First-principles data

With HSE06 hybrid DFT, we obtain for Ni on Mg's site in MgO in Fm-3m (charge -1, spin 1/2, about D2h symmetry, nucleus: Ni with 6 O at 2.15 to 2.26 Å, part of the defect and with the most spin) (remark: transition-metal guests' couplings missed their lab check; much of the isotropic part may be the PAW potential's error; the orbital term is left out, and may be large) a smallest-magnitude principal value of the ⁶¹Ni hyperfine tensor of -121 MHz, an intermediate-magnitude principal value of the ⁶¹Ni hyperfine tensor of 136 MHz, a principal component of A(⁶¹Ni) with the largest absolute value of 184 MHz and a core-electron contribution to the isotropic hyperfine constant A_iso of nickel-61 of 87.9 MHz. Calculations on a Ni dopant on an Y site (Ni_Y) in cubic Y2O3 (charge 0, spin 1/2, on the Y site with 6 O at a mean 2.28 Å, about Ci symmetry, nucleus: Ni with 4 O at 2.00 Å, part of the defect and with the most spin) with HSE06 hybrid DFT (remark: transition-metal guests' couplings missed their lab check; much of the isotropic part may be the PAW potential's error; the orbital term is left out, and may be large) yield a smallest-magnitude principal value of the ⁶¹Ni hyperfine tensor of 54.0 MHz, an intermediate-magnitude principal value of the ⁶¹Ni hyperfine tensor of 76.0 MHz, a principal component of A(⁶¹Ni) with the largest absolute value of -109 MHz and a core-electron contribution to the isotropic hyperfine constant A_iso of nickel-61 of 113 MHz.